Mn2PI (space group Cm), -3% uniaxial strain along [100] | PBE+U | magnetic moment 0.00 μB per atom
VReS₃Se (space group No. 156) | PBE+D3(BJ) | magnetic moment 0.06 μB per atom
VSe2 (space group P-3m1) | PBE+D3(BJ) (remark: not the ground state; doubtful) | magnetic moment 0.17 μB per atom
Ba₃Ru₂CoO₉ (space group No. 164) | PBE+U | magnetic moment 0.27 μB per atom